{"formula": "bare Mo(110) surface", "case": "reaction MoO2Cl2 → MoOCl2* + O* at a full inhibitor layer of 1-hexyne (bound by BuCCH → C6H9* + ½ H2; 5.9 per nm²), lateral cell area: 1.54 nm²", "xc": "r2SCAN+rVV10", "remark": "not checked against measurements; from a constrained structure, not a true saddle; the inhibitors move aside, over an unknown barrier; the top may be a constrained point on the way into the layer", "TS energy relative to separated reactants [eV]": 1.95, "increase in TS energy caused by the inhibitor, relative to the uninhibited surface, each at its best site [eV]": 7.11}
{"formula": "the reaction C2H4* → CH2CH* + H* on Co(0001)", "xc": "harmonic transition-state theory on RPBE//rev-vdW-DF2", "log10 of the forward rate constant in s⁻¹ at 200 °C": 7.0, "log10 of the forward rate constant in s⁻¹ at 300 °C": 8.0, "log10 of the forward rate constant in s⁻¹ at 400 °C": 8.8, "log₁₀(k_−1/s⁻¹), reverse step, per site with θ = 1 for each reacting adsorbate, T = 300 °C": 8.5, "log10 of the fraction of gas-phase collisions with the surface that lead to reaction at 300 °C": -6.3}
{"formula": "H loss from cyclo[C(CHCH3)CHCH(O)CHCH]* to the surface, giving cyclo[C(CCH3)CHCH(O)CHCH]* + H*, on Ru(10-11)", "xc": "harmonic transition-state theory on rev-vdW-DF2", "remark": "this method missed its lab check on barriers", "log10 of the forward rate constant in s⁻¹ at 200 °C": 9.9, "log10 of the forward rate constant in s⁻¹ at 300 °C": 10.4, "log10 of the forward rate constant in s⁻¹ at 400 °C": 10.8, "log₁₀(k_−1/s⁻¹), reverse step, per site with θ = 1 for each reacting adsorbate, T = 300 °C": 7.1}
{"formula": "gaseous PdI", "case": "name: palladium monoiodide", "xc": "B2GP-PLYP-D3(BJ)//ωB97X-D3(BJ)", "remark": "not checked against measurements; includes a large, rough spin-orbit shift", "vertical ionization energy [eV]": 8.69, "adiabatic EA [eV]": 2.36}
{"formula": "a-InGaZnO (In:Ga:Zn = 5:1:6)", "case": "In atom (bonded to 5 O and 1 H; to 6 O without the defect; 1.84 Å from the defect) at an O vacancy holding one H (charge -1; as H on metal; the missing O was bonded to 1 In and 3 Zn; nearest metals Zn at 1.6 Å, Zn at 1.8 Å, In at 2.0 Å, Zn at 2.2 Å and Zn at 3.1 Å)", "xc": "r2SCAN", "remark": "such values missed their lab check, which had only other elements; a learned potential made the glass; it may ionize in a larger cell; metals trap two of the electrons, and in HSE06 such forms are almost never as stable as charge +1", "C_Q(¹¹⁵In) [MHz]": 115, "electric field gradient asymmetry parameter": 0.63}
{"formula": "monoclinic hafnia", "sg": "P2_1/c, monoclinic", "case": "Si-N pair (Si_Hf–N_O), ground-state configuration in each charge state", "xc": "HSE06", "remark": "not checked against measurements", "relaxation volume ΔV_rel of the +2 charge state, Fermi energy at the valence band edge [Å³]": 2.5, "charge-state +2 relaxation volume, Fermi level pinned to the conduction band edge [Å³]": 2.6}
{"formula": "the reaction Ti(N(CH3)2)(Cp)* → Ti(Cp)* + N(CH3)2* on Si-terminated TiSi(210) (axes b < c < a)", "xc": "harmonic transition-state theory on r2SCAN+rVV10//rev-vdW-DF2", "remark": "the same calculation in rev-vdW-DF2 missed its lab check on barriers", "log10 of the forward rate constant in s⁻¹ at 200 °C": 2.7, "log10 of the forward rate constant in s⁻¹ at 300 °C": 4.7, "log10 of the forward rate constant in s⁻¹ at 400 °C": 6.2, "log₁₀(k_−1/s⁻¹), reverse step, per site with θ = 1 for each reacting adsorbate, T = 300 °C": 10.2}
{"formula": "amorphous TiO2 surface with an OH density of 4.1 nm⁻²", "case": "reaction O-H* + Hf(NMe2)4 → O-Hf(NMe2)3* + HNMe2 (Hf(NMe2)4 = tetrakis(dimethylamido)hafnium) at a full inhibitor layer of butanethiol (bound by BuSH + OH* → C4H9S* + H2O; 2.7 per nm²), supercell area 1.46 nm², p_gas = 10 Pa", "xc": "transition-state theory on rev-vdW-DF2//r2SCAN+rVV10", "remark": "not checked against measurements; a lower path may exist; a surface atom is drawn up, over an unknown barrier; from a constrained structure, not a true saddle; one patch of a glass that a learned potential made; the top may be a constrained point on the way into the layer; with estimated vibrations", "lg(r_net / s⁻¹) per site, competing pathways excluded, T = 150 °C": -1.1, "lg(r_net / s⁻¹) per site, competing pathways excluded, T = 250 °C": -2.0, "lg(r_net / s⁻¹) per site, competing pathways excluded, T = 350 °C": -2.6}
{"formula": "a free-standing (-101) film of 8 cation layers cut from monoclinic (P21/c) Hf0.5Zr0.5O2", "case": "Hf and Zr in alternate planes, with 5 H2O taken up on each face per 35 Å² cell", "xc": "one-shot HSE06 on r2SCAN+rVV10 orbitals and geometries", "remark": "the same calculation in r2SCAN+rVV10 missed its lab check", "surface formation energy (mean of both faces, relative to the crystal and free H2O at 0 K) [J/m2]": -0.6, "reaction energy per H2O taken up by the bare film (negative if exothermic) [eV]": -0.876}
{"formula": "reaction Rh(acac)(CO)2* + O* → Rh(CH3C(O)CHC(CH2)O)(CO)2* + OH* on Rh(211)", "case": "acac: acetylacetonate", "xc": "rev-vdW-DF2", "C–H distance in the transition state, breaking bond [Å]": 1.50, "d(H–O) at the transition state for the incipient bond [Å]": 1.16, "ν_imag of the transition state (magnitude, slab frozen) [cm^-1]": 971, "net Bader charge on the adsorbate in the activated complex [e]": -1.43, "zero-point energy contribution to the forward activation barrier [eV]": -0.16}
{"formula": "third intermediate in the aqueous cleavage of the Hf-O bond of Hf(OH)3-OAl(OH)2(H2O) (a cluster model of doped or mixed HfO2) by H2O2 (keeping its O-O bond)", "case": "3 further explicit waters, etchant at 1 mol/L, a path on which the metal first binds the new group; at this point: with the bond whole and a new group other than water on the metal", "xc": "B3LYP-D4/C-PCM", "distance between the central Hf and the leaving O [Å]": 2.217}
{"formula": "dual cation-doped m-ZrO2 (P21/c) with Gd on 3.12% and Sc on 3.12% of cation sites and charge-compensating vacancies on 1.56% of O sites", "case": "fully relaxed Zr30GdScO63 supercell, one special quasi-random structure", "xc": "r2SCAN+rVV10", "lattice angle β [degrees]": 99.1, "cell volume divided by the number of cation sites [Å³]": 35.21}